DFT (r2SCAN) gives the Pb(Ga) defect in GaRhYCa (Amm2) (25% Pb substitution) a lattice constant a of 3.991 Å, a length of lattice vector b of 4.150 Å, a length of lattice vector c of 11.55 Å, an average of the 2 shortest interatomic distances from the doping site of 2.802 Å and a per-atom volume change ΔV/V_0 of 2.806 %.
DFT (r2SCAN) predicts that Bi substituting for Si in Y5Si3 (P63/mcm) (1 in 12) has a lattice constant a of 8.510 Å, a length of lattice vector c of 6.401 Å, an average of the 11 shortest interatomic distances from the doping site of 3.301 Å and a per-atom volume change ΔV/V_0 of 1.381 %.